Simulation summary

RPBE//rev-vdW-DF2 run on the reaction MoH2(EtCp)2* → MoH2(cyclo[C(CH2CH2)CHCHCHCH])(EtCp)* + H* on Mo(110) precovered with 9.1 H per nm², 1.75 nm² cell finished: transition-state energy referenced to the vapour-phase reactant = -0.42 eV, TS energy shift, covered minus clean surface, gas-referenced = 0.74 eV